First-principles data

Task: estimate the r²SCAN+rVV10 result for the band of the twist of NH2 bonded to two Si (mixed with the Mo-N stretch of N bonded to Mo and Si; the higher in wavenumber of 2 such; one mode per cell) at the reacting site after the step N-MoF5* + N2H4 → N-MoF4(NHNH2)* + HF (earlier: MoF6 binds at N-H and loses F as HF; one surface proton had also moved) on β-Si3N4(0001) surface terminated with 6.0 NH2 and 6.0 NH per nm² (simulation cell of 1.5 nm²) (remark: such values missed their lab check in r2SCAN+rVV10; the product may have lower forms).
Answer: ω_harm 1126 cm⁻¹

Task: estimate the PBEsol at r²SCAN's lattice result for the C_{i}–H_{i} center in c-Si (charge +1, Cs symmetry, local vibrational mode: the 3rd highest of 7, a bend or wag of H across its bond to C).
Answer: ω_harm (64-site cell, 1 k-point) 891 cm⁻¹

Task: estimate the rev-vdW-DF2 result for the band of the bend of OH bonded to Si (mixed with the motion of the slab's own bonds; Si-O stretch of OH bonded to Si; 2 modes per cell) at the reacting site before the step O-H* + GaMe3 → O-GaMe2* + CH4 on alpha-cristobalite SiO2 (101) surface carrying 4.9 × 10¹⁴ single silanols/cm² (simulation cell of 1.6 nm²) (remark: such values missed their lab check in r2SCAN+rVV10).
Answer: harmonic vibrational frequency (intensity-weighted average) 976 cm⁻¹

Q: What does r²SCAN give for interstitial O in C (space group Fd-3m) (charge 0, C2 symmetry, local vibrational mode: the highest of 2 found about its light atoms, an asymmetric C-O-C stretch)?
A: The harmonic vibrational wavenumber is 1941 cm⁻¹ and the harmonic wavenumber after ¹⁶O → ¹⁸O isotopic substitution of the defect's oxygen is 1875 cm⁻¹.

Q: What does r²SCAN give for the Cl_{C}–H_{i} center in 4H-SiC (space group P6_3mc) (4H polytype, charge +2, Cs symmetry, local vibrational mode: the 3rd highest of 3, a bend or wag of H across its bond to Si) (remark: the structure may be metastable in r2SCAN)?
A: The harmonic vibrational wavenumber is 1288 cm⁻¹.

Task: estimate the RPBE at r²SCAN's lattice result for the Sn_{Zn}–H_{i} center in zincite (ZnO) (charge +1, Cs symmetry, local vibrational mode: the 2nd highest of 4, a bend or wag of H across its bond to O).
Answer: harmonic vibrational wavenumber 877 cm⁻¹

Q: What does rev-vdW-DF2 give for the band of the torsion of NH2 bonded to Al (mixed with the rock of NH2 bonded to Al; wag of NH2 bonded to Al; one mode per cell) on AlN(10-10) passivated with one NH2 group on every outermost Al and one H atom on every outermost N (simulation cell of 0.9 nm²)?
A: The ω_harm is 610 cm⁻¹.

Task: estimate the HSE06 at r²SCAN's lattice result for the Va_{In}–H_{i} center in bixbyite In2O3 (space group Ia-3) (charge -2, C1 symmetry, local vibrational mode: the 3rd highest of 3, a bend or wag of H across its bond to O).
Answer: harmonic vibrational wavenumber 804 cm⁻¹

Task: estimate the r²SCAN+rVV10 result for the band of the B-F stretch of F bonded to B (one mode per cell) at the reacting site before the step F* + BF2* → BF3 (earlier: BF3 dissociates at its bond to F) on bare (0001)-oriented Ru (simulation cell of 1.0 nm²) (remark: such values missed their lab check in r2SCAN+rVV10).
Answer: ω_harm 1230 cm⁻¹

Q: What does GGA-PBEsol give for the band of the bend of OH bonded to two Al (the highest in wavenumber of 3 such; 6 modes per cell) at the reacting site before the step O-H* + Hf(MeCp)2Me(OMe) → O-Hf(MeCp)2(OMe)* + CH4 on hydroxyl-terminated α-Al2O3(0001) (15.3 μ-OH/nm²) (simulation cell of 1.4 nm²) (remark: such values missed their lab check in r2SCAN+rVV10)?
A: The harmonic vibrational frequency (intensity-weighted average) is 905 cm⁻¹.

Task: estimate the ωB97X-D3(BJ) result for gaseous S3⁻ (doublet, anion of: trisulfur).
Answer: harmonic frequency ω_1 (of 3 modes, lowest first) 240 cm⁻¹, harmonic frequency ω_2 (of 3 modes, lowest first) 579 cm⁻¹ and harmonic frequency ω_3 (of 3 modes, lowest first) 625 cm⁻¹

Q: What does r²SCAN give for the Si_{Y}–Va_{Y} center in cubic Y2O3 (charge -2, C1 symmetry, local vibrational mode: the 3rd highest of 4, mainly a stretch of O-Si) (remark: its lab check passed, but had no case like this)?
A: The harmonic vibrational wavenumber is 762 cm⁻¹, the harmonic wavenumber for ²⁸Si → ³⁰Si isotopic substitution at the Si atom of the defect is 754 cm⁻¹ and the harmonic vibrational frequency with ¹⁸O substituted for ¹⁶O at an O site 1.69 Å from the defect Si atom is 732 cm⁻¹.

Q: What does ωB97X-D3(BJ) give for gaseous ScF2⁻ (singlet, anion of: scandium difluoride)?
A: The harmonic frequency ω_1 (of 3 modes, lowest first) is 132 cm⁻¹, the harmonic frequency ω_2 (of 3 modes, lowest first) is 558 cm⁻¹ and the harmonic frequency ω_3 (of 3 modes, lowest first) is 618 cm⁻¹.

Task: estimate the rev-vdW-DF2 result for the band of the bend of OH bonded to two Hf (mixed with the Hf-O stretch of OH bonded to two Hf; the 4th highest in wavenumber of 5 such; one mode per cell) at the reacting site after the step O-H* + HfCl4 → O-HfCl3* + HCl on hydroxylated m-HfO2(-111) with 2.3 terminal and 2.3 bridging OH groups per nm² (simulation cell of 1.3 nm²) (remark: such values missed their lab check in r2SCAN+rVV10; the product may have lower forms; less sure, as it couples to atoms that were held).
Answer: ω_harm 592 cm⁻¹

Task: estimate the rev-vdW-DF2 result for the band of the rock of NH2 bonded to Ga (mixed with the wag of NH2 bonded to Ga; the 3rd highest in wavenumber of 3 such; 2 modes per cell) on GaN(0001) covered by 3/4 ML NH2 + 1/4 ML NH3 at Ga atop sites (simulation cell of 1.0 nm²) (remark: the slab has an unscreened polarization field).
Answer: harmonic vibrational frequency (intensity-weighted average) 770 cm⁻¹

Task: estimate the rev-vdW-DF2 result for the band of the Si-Si stretch of Si bonded to three C and Si (mixed with the motion of the slab's own bonds; one mode per cell) at the reacting site after the step Si-H* + SiMe3(NMe2) → Si-SiMe3* + HNMe2 on H-terminated Si0.5Ge0.5(100)-(2×1) (one H per dimer atom) (simulation cell of 1.2 nm²) (remark: one random arrangement of the alloy; the product may have lower forms).
Answer: ω_harm 430 cm⁻¹